DFT-r2SCAN gives In3P2As in P-3m1 (uniaxially strained by +1% along [0001]) an atomic volume of 21.6 Å^3/atom.
DFT-HSE06 gives PdNiO2 in R-3m an atomic volume of 10.5 Å^3/atom.
MACE-MPA-0 (machine-learned potential) predicts that CdHg3ZnS5 in R3m has an atomic volume of 25.5 Å^3/atom.
DFT-HSE06 predicts that SiB in R3m has an atomic volume of 10.2 Å^3/atom.